Simulation summary

diplatinum silicide (Pt2Si) (#139), free-standing 0.92 nm diameter [110] nanowire, 24 atoms per unit cell, composition Pt16Si8, T = 300 K, transport along the wire axis, projected onto atomic spheres by r²SCAN (remark: gapped, so only thermal carriers conduct and the value is very unsure) => relative contribution of under-coordinated atoms to the ballistic conductance 63.0 %